DFT results

Calculations on a Mg substitutional on Si in β-Si3N4 in P6_3/m, hexagonal (charge state -1, Cs symmetry) with RPBE at r2SCAN's lattice yield a ⟨d(Mg–N)⟩ over 3 N neighbors of the defect Mg of 1.925 Å.